Computed values

NaRuBi2O6 [R3], neutral Ru-on-Bi antisite (site 1 of 2), 30-atom cell; r2SCAN meta-GGA; mean outward displacement of first-shell atoms from the defect site -0.253 Å; maximum change in position of a host atom 0.414 Å
LaAuZnAs2 [P3m1], neutral As-on-Zn antisite, 45-atom cell; r2SCAN meta-GGA; mean outward displacement of first-shell atoms from the defect site 0.151 Å; maximum change in position of a host atom 0.205 Å
Bi2Se3 [P-1], neutral Bi vacancy (site 2 of 2), 30-atom cell; r2SCAN meta-GGA; mean outward displacement of first-shell atoms from the defect site 0.034 Å; maximum change in position of a host atom 0.622 Å
Pd9WMg2 [No. 123], point defect Vac_{Mg}[0], 48-atom cell; r2SCAN meta-GGA; mean outward displacement of first-shell atoms from the defect site -0.026 Å; maximum change in position of a host atom 0.042 Å
Ni5Pt6Co [No. 123], point defect Vac_{Pt}[0] (next to 2 Co, 6 Ni and 4 Pt), 48-atom cell; GGA-PBEsol; mean outward displacement of first-shell atoms from the defect site -0.058 Å; maximum change in position of a host atom 0.066 Å
Al8PAs5Sb2 [Pm], neutral P-on-As antisite (site 5 of 5), 48-atom cell; r2SCAN meta-GGA; mean outward displacement of first-shell atoms from the defect site -0.062 Å; maximum change in position of a host atom 0.063 Å
CdHg6ZnS8 [P-42m], neutral Zn-on-Hg antisite (site 3 of 3), 32-atom cell; r2SCAN meta-GGA; mean outward displacement of first-shell atoms from the defect site -0.178 Å; maximum change in position of a host atom 0.181 Å
Gd2Ge2O7 [C2/m], neutral Ge vacancy, 33-atom cell; GGA-PBEsol; mean outward displacement of first-shell atoms from the defect site 0.116 Å; maximum change in position of a host atom 0.741 Å
Ga2In4P5As [No. 6], point defect Ga_{In}[0] (site 2 of 4), 24-atom cell; r2SCAN meta-GGA; mean outward displacement of first-shell atoms from the defect site -0.135 Å; maximum change in position of a host atom 0.143 Å
AlFr2Sb2 [No. 15], point defect Al_{Sb}[0], 30-atom cell; r2SCAN meta-GGA; mean outward displacement of first-shell atoms from the defect site 0.516 Å; maximum change in position of a host atom 0.572 Å
PdRhBa6 [No. 12], point defect Vac_{Pd}[0], 32-atom cell; r2SCAN meta-GGA; mean outward displacement of first-shell atoms from the defect site 0.082 Å; maximum change in position of a host atom 0.135 Å
VTiHf2O8 [No. 47], neutral antisite vanadium on the hafnium sublattice (site 2 of 2), 36-atom cell; r2SCAN meta-GGA; mean outward displacement of first-shell atoms from the defect site -0.089 Å; maximum change in position of a host atom 0.102 Å
BaSrCoWO6 [F-43m], neutral Sr vacancy, 40-atom cell; r2SCAN meta-GGA (remark: not the ground state); mean outward displacement of first-shell atoms from the defect site 0.084 Å; maximum change in position of a host atom 0.084 Å
BeK2GeTe4 [No. 82], point defect Vac_{Ge}[0], 32-atom cell; HSE06 hybrid DFT; mean outward displacement of first-shell atoms from the defect site -0.238 Å; maximum change in position of a host atom 1.227 Å
Pt2Ru3W3 [No. 47], point defect Vac_{Pt}[0], 32-atom cell; r2SCAN meta-GGA; mean outward displacement of first-shell atoms from the defect site -0.051 Å; maximum change in position of a host atom 0.084 Å
PdSr2Ba2 [No. 123], point defect Vac_{Sr}[0] (10-fold site), 30-atom cell; r2SCAN meta-GGA; mean outward displacement of first-shell atoms from the defect site -1.704 Å; maximum change in position of a host atom 1.706 Å